compound & symmetry & case & method & remark & strain normal to the (001) plane [%] \\
\hline
Hf2Au & I4/mmm & +1.6% biaxial strain in the (001) plane & DFT-PBEsol & - & -2.158 \\
Sc₂InN₃ & I4/mmm & -0.75% (001) biaxial strain & DFT-PBEsol & - & 0.553 \\
β-cristobalite SiO₂ & I4̄2d & +3% (001) biaxial strain & DFT-r2SCAN & doubtful & -0.985 \\
rutile SnO2 & P42/mnm & -2% biaxial strain in the (001) plane & DFT-PBEsol & - & 1.546 \\
tetragonal BaCu₂S₂ & - & +2% (001) biaxial strain & DFT-PBEsol & - & -1.673 \\
CuAu-ordered Ga₂PAs & - & -1% (001) biaxial strain & DFT-PBEsol & - & 0.881 \\
CaC2-type LaC₂ & - & +1.2% (001) biaxial strain & DFT-r2SCAN & - & -0.170 \\
ε-HfH₂ & I4/mmm & -0.8% (001) biaxial strain & DFT-PBEsol & - & 1.094 \\